{"compound": "LiSiP", "space_group": "Cmcm", "method": "HSEsol", "V/N [A^3/atom]": 17.5}
{"compound": "Li7Ag5Sb4", "space_group": "P-43m", "method": "DFT (PBE)", "V/N [A^3/atom]": 18.7}
{"compound": "Ag3NbSe4", "space_group": "P-43m", "system": "gap: HSE06, wavelength: 589, thickness: 500", "method": "r2SCAN+rVV10 with independent particles and HSE06's gap", "independent-particle electronic dielectric constant": 6.26}
{"compound": "Pb2InNbO6", "space_group": "R3", "method": "DD-r2SCANH with spin-orbit coupling", "calculated energy gap [eV]": 4.14}